{"formula": "polar Pca2₁ ZrO2 with cation-site Al and anion-site F fractions of 3.12% and 1.56% respectively", "case": "stress-free, one quasi-random Zr31AlO63F cell, uniform polarization reversal through the tetragonal structure", "xc": "PBEsol", "remark": "the same calculation in r2SCAN+rVV10 missed its lab check; real films switch at far lower fields", "ideal coercive field from the steepest point of the switching energy profile, forward [MV/cm]": 9.9, "intrinsic switching field from the maximum slope of the energy path, backward [MV/cm]": 10.6}
{"formula": "Ti-substituted Pca2₁ HfO2, 6.25% of cation sites", "case": "(111) film at +2% biaxial strain, one quasi-random Hf30Ti2O64 cell, uniform polarization reversal through the tetragonal structure", "xc": "LDA", "remark": "the same calculation in r2SCAN+rVV10 missed its lab check; the tetragonal structure is distorted; real films switch at far lower fields", "ideal coercive field from the steepest point of the switching energy profile, forward [MV/cm]": 12.1, "intrinsic switching field from the maximum slope of the energy path, backward [MV/cm]": 17.9}
{"formula": "aluminum- and gadolinium-doped Pca2_1 ZrO2 with the two dopants on 3.12% and 3.12% of the cation sites respectively and 1.56% of the O sites vacant for charge compensation", "case": "stress-free, one quasi-random Zr30AlGdO63 cell, uniform polarization reversal with the polar and spacer layers swapping roles", "xc": "PBEsol", "remark": "the same calculation in r2SCAN+rVV10 missed its lab check; real films switch at far lower fields", "ideal coercive field from the steepest point of the switching energy profile, forward [MV/cm]": 6.8, "intrinsic switching field from the maximum slope of the energy path, backward [MV/cm]": 4.2}
{"formula": "polar Pca2₁ phase of ZrO2 with 12.5 cat.% In and 12.5 cat.% Nb", "case": "stress-free, one quasi-random Zr24In4Nb4O64 cell, uniform polarization reversal with the polar and spacer layers swapping roles", "xc": "LDA", "remark": "the same calculation in r2SCAN+rVV10 missed its lab check; real films switch at far lower fields", "ideal coercive field from the steepest point of the switching energy profile, forward [MV/cm]": 9.6, "intrinsic switching field from the maximum slope of the energy path, backward [MV/cm]": 9.7}
{"formula": "polar orthorhombic (Pca21) ZrO2", "case": "(111) film at +3% biaxial strain, uniform polarization reversal with the polar and spacer layers swapping roles", "xc": "r²SCAN+rVV10", "remark": "this method missed its lab check; another path to the same state is lower; real films switch at far lower fields", "ideal coercive field from the steepest point of the switching energy profile, forward [MV/cm]": 12.8, "intrinsic switching field from the maximum slope of the energy path, backward [MV/cm]": 12.7}
{"formula": "polar orthorhombic (Pca21) Hf0.5Zr0.5O2 with Ga on 6.25% of the cation sites and compensating vacancies on 1.56% of the O sites", "case": "(001) film at -2% biaxial strain, one quasi-random Hf15Zr15Ga2O63 cell, uniform polarization reversal with oxygen crossing the cation planes, through Pbcm", "xc": "LDA", "remark": "the same calculation in r2SCAN+rVV10 missed its lab check; real films switch at far lower fields", "ideal coercive field from the steepest point of the switching energy profile, forward [MV/cm]": 15.6, "intrinsic switching field from the maximum slope of the energy path, backward [MV/cm]": 14.9}
{"formula": "Sc-substituted polar orthorhombic Hf0.5Zr0.5O2 with Sc on 6.25% of cation sites, having compensating vacancies on 1.56% and uncompensated vacancies on 1.56% of its O sites", "case": "stress-free, one quasi-random Hf15Zr15Sc2O62 cell, uniform polarization reversal with the polar and spacer layers swapping roles", "xc": "PBEsol", "remark": "the same calculation in r2SCAN+rVV10 missed its lab check; real films switch at far lower fields", "ideal coercive field from the steepest point of the switching energy profile, forward [MV/cm]": 11.1, "intrinsic switching field from the maximum slope of the energy path, backward [MV/cm]": 8.5}
{"formula": "wurtzite Al0.75Sc0.25N with In on 2.08% of the cation sites", "case": "stress-free, one quasi-random Al35Sc12InN48 cell, uniform polarization reversal through the layered hexagonal structure", "xc": "PBEsol", "remark": "the same calculation in r2SCAN+rVV10 missed its lab check; real films switch at far lower fields", "ideal coercive field from the steepest point of the switching energy profile, forward [MV/cm]": 14.4, "intrinsic switching field from the maximum slope of the energy path, backward [MV/cm]": 13.7}
{"formula": "Ge-substituted Pca2₁ ZrO2, 6.25% of cation sites", "case": "(111) film at -1% biaxial strain, one quasi-random Zr30Ge2O64 cell, uniform polarization reversal through the tetragonal structure", "xc": "LDA", "remark": "the same calculation in r2SCAN+rVV10 missed its lab check; real films switch at far lower fields", "ideal coercive field from the steepest point of the switching energy profile, forward [MV/cm]": 11.8, "intrinsic switching field from the maximum slope of the energy path, backward [MV/cm]": 11.9}
{"formula": "polar Pca2₁ Hf0.5Zr0.5O2 with cation-site Gd and anion-site F fractions of 6.25% and 3.12% respectively", "case": "stress-free, one quasi-random Hf15Zr15Gd2O62F2 cell, uniform polarization reversal with the polar and spacer layers swapping roles", "xc": "r2SCAN", "remark": "the same calculation in r2SCAN+rVV10 missed its lab check; real films switch at far lower fields", "ideal coercive field from the steepest point of the switching energy profile, forward [MV/cm]": 13.0, "intrinsic switching field from the maximum slope of the energy path, backward [MV/cm]": 8.2}
{"formula": "Ti-substituted Pca2₁ Hf0.5Zr0.5O2, 6.25% of cation sites", "case": "stress-free, one quasi-random Hf15Zr15Ti2O64 cell, uniform polarization reversal with oxygen crossing the cation planes, through Pbcm", "xc": "PBEsol", "remark": "the same calculation in r2SCAN+rVV10 missed its lab check; real films switch at far lower fields", "ideal coercive field from the steepest point of the switching energy profile, forward [MV/cm]": 15.1, "intrinsic switching field from the maximum slope of the energy path, backward [MV/cm]": 15.2}
{"formula": "polar o-HfO2 with 3.12% of the cations replaced by Sr and 1.56% of the O sites left vacant as compensation", "case": "(111) film at -2% biaxial strain, one quasi-random Hf31SrO63 cell, uniform polarization reversal with the polar and spacer layers swapping roles", "xc": "r2SCAN", "remark": "the same calculation in r2SCAN+rVV10 missed its lab check; real films switch at far lower fields", "ideal coercive field from the steepest point of the switching energy profile, forward [MV/cm]": 18.6, "intrinsic switching field from the maximum slope of the energy path, backward [MV/cm]": 8.1}
{"formula": "polar orthorhombic (Pca21) Hf0.5Zr0.5O2", "case": "(001) film at +3% biaxial strain, one quasi-random Hf16Zr16O64 cell, uniform polarization reversal with the polar and spacer layers swapping roles", "xc": "PBEsol", "remark": "the same calculation in r2SCAN+rVV10 missed its lab check; real films switch at far lower fields", "ideal coercive field from the steepest point of the switching energy profile, forward [MV/cm]": 31.3, "intrinsic switching field from the maximum slope of the energy path, backward [MV/cm]": 33.7}
{"formula": "Ti-substituted Pca2₁ Hf0.5Zr0.5O2, 6.25% of cation sites", "case": "(001) film at 0% biaxial strain, one quasi-random Hf15Zr15Ti2O64 cell, uniform polarization reversal through the tetragonal structure", "xc": "LDA", "remark": "the same calculation in r2SCAN+rVV10 missed its lab check; real films switch at far lower fields", "ideal coercive field from the steepest point of the switching energy profile, forward [MV/cm]": 12.0, "intrinsic switching field from the maximum slope of the energy path, backward [MV/cm]": 15.7}
{"formula": "polar orthorhombic (Pca21) HfO2 with Al on 6.25% of the cation sites, Ti on 3.12% of the cation sites and compensating vacancies on 1.56% of the O sites", "case": "stress-free, one quasi-random Hf29Al2TiO63 cell, uniform polarization reversal through the tetragonal structure", "xc": "PBEsol", "remark": "the same calculation in r2SCAN+rVV10 missed its lab check; the tetragonal structure is distorted; real films switch at far lower fields", "ideal coercive field from the steepest point of the switching energy profile, forward [MV/cm]": 14.0, "intrinsic switching field from the maximum slope of the energy path, backward [MV/cm]": 11.4}
{"formula": "Lu-doped wurtzite Al0.67Sc0.33N with Lu on 16.7% of cation sites", "case": "stress-free, one quasi-random Al24Sc16Lu8N48 cell, uniform polarization reversal through the layered hexagonal structure", "xc": "r²SCAN+rVV10", "remark": "this method missed its lab check; real films switch at far lower fields", "ideal coercive field from the steepest point of the switching energy profile, forward [MV/cm]": 9.1, "intrinsic switching field from the maximum slope of the energy path, backward [MV/cm]": 9.4}
{"formula": "orthorhombic Pca2_1 Hf0.5Zr0.5O2 doped with Ge on 3.12% of the cation sites, with uncompensated vacancies on 1.56% of the O sites", "case": "stress-free, one quasi-random Zr16Hf15GeO63 cell, uniform polarization reversal with the polar and spacer layers swapping roles", "xc": "r²SCAN+rVV10", "remark": "this method missed its lab check; another path to the same state is lower; real films switch at far lower fields", "ideal coercive field from the steepest point of the switching energy profile, forward [MV/cm]": 16.1, "intrinsic switching field from the maximum slope of the energy path, backward [MV/cm]": 14.9}
{"formula": "Ce-substituted Pca2₁ HfO2, 6.25% of cation sites", "case": "(001) film at +2% biaxial strain, one quasi-random Hf30Ce2O64 cell, uniform polarization reversal with oxygen crossing the cation planes, through Pbcm", "xc": "r²SCAN+rVV10", "remark": "this method missed its lab check; real films switch at far lower fields", "ideal coercive field from the steepest point of the switching energy profile, forward [MV/cm]": 16.1, "intrinsic switching field from the maximum slope of the energy path, backward [MV/cm]": 16.1}
{"formula": "wurtzite Al0.75Sc0.25N with Ga on 25% of the cation sites", "case": "stress-free, one quasi-random Al24Sc12Ga12N48 cell, uniform polarization reversal through the layered hexagonal structure", "xc": "r2SCAN", "remark": "the same calculation in r2SCAN+rVV10 missed its lab check; real films switch at far lower fields", "ideal coercive field from the steepest point of the switching energy profile, forward [MV/cm]": 23.2, "intrinsic switching field from the maximum slope of the energy path, backward [MV/cm]": 23.2}
{"formula": "titanium-doped wurtzite Zn0.67Mg0.33O (2.08% of the cation sites) with 2.08% compensating cation vacancies", "case": "stress-free, one quasi-random Zn30Mg16TiO48 cell, uniform polarization reversal through the layered hexagonal structure", "xc": "LDA", "remark": "the same calculation in r2SCAN+rVV10 missed its lab check; real films switch at far lower fields", "ideal coercive field from the steepest point of the switching energy profile, forward [MV/cm]": 9.5, "intrinsic switching field from the maximum slope of the energy path, backward [MV/cm]": 4.9}
{"formula": "polar orthorhombic (Pca21) Hf0.5Zr0.5O2 with Al on 3.12% of the cation sites, Ga on 3.12% of the cation sites and compensating vacancies on 1.56% of the O sites", "case": "stress-free, one quasi-random Hf15Zr15AlGaO63 cell, uniform polarization reversal with the polar and spacer layers swapping roles", "xc": "r2SCAN", "remark": "the same calculation in r2SCAN+rVV10 missed its lab check; real films switch at far lower fields", "ideal coercive field from the steepest point of the switching energy profile, forward [MV/cm]": 8.6, "intrinsic switching field from the maximum slope of the energy path, backward [MV/cm]": 5.5}
{"formula": "lanthanum- and scandium-doped Pca2_1 HfO2 with the two dopants on 6.25% and 6.25% of the cation sites respectively and 3.12% of the O sites vacant for charge compensation", "case": "stress-free, one quasi-random Hf28La2Sc2O62 cell, uniform polarization reversal with the polar and spacer layers swapping roles", "xc": "r²SCAN+rVV10", "remark": "this method missed its lab check; real films switch at far lower fields", "ideal coercive field from the steepest point of the switching energy profile, forward [MV/cm]": 13.5, "intrinsic switching field from the maximum slope of the energy path, backward [MV/cm]": 10.8}
{"formula": "Sn-substituted Pca2₁ HfO2, 12.5% of cation sites", "case": "stress-free, one quasi-random Hf28Sn4O64 cell, uniform polarization reversal with oxygen crossing the cation planes, through Pbcm", "xc": "r²SCAN+rVV10", "remark": "this method missed its lab check; real films switch at far lower fields", "ideal coercive field from the steepest point of the switching energy profile, forward [MV/cm]": 16.7, "intrinsic switching field from the maximum slope of the energy path, backward [MV/cm]": 16.7}
{"formula": "calcium- and tantalum-codoped wurtzite GaN, with 16.7% and 8.33% of cation sites occupied, respectively", "case": "stress-free, one quasi-random Ga36Ca8Ta4N48 cell, uniform polarization reversal through the layered hexagonal structure", "xc": "PBEsol", "remark": "the same calculation in r2SCAN+rVV10 missed its lab check; real films switch at far lower fields", "ideal coercive field from the steepest point of the switching energy profile, forward [MV/cm]": 31.0, "intrinsic switching field from the maximum slope of the energy path, backward [MV/cm]": 28.5}